DFT results

crystal  case  functional  remark  Bader net atomic charge (NAC) of Al [e]  total Bader charge on the ligands [e]  Δz of the Al atom (positive outward) [Å]  bond length from the Al atom to its nearest bonded surface atom [Å]  number of remaining Al–surface bonds
α-AlF3(11-20)  top Al atom (originally bonded to 5 F) carrying 1 HCOO (the surface has 1 F fewer), surface area of 1.39 nm² per cell  r2SCAN+rVV10  -  2.64  -0.84  -0.04  1.75  4
3/4-ML F-covered AlN(0001) (ML = one F per top Al)  top Al atom (originally bonded to 3 N and 3 F) carrying 3 OCH3 (the surface has 3 F fewer), surface area of 1.33 nm² per cell  r2SCAN+rVV10  a state may be metastable; the polar slab has an unscreened field  2.55  -2.58  0.07  1.97  3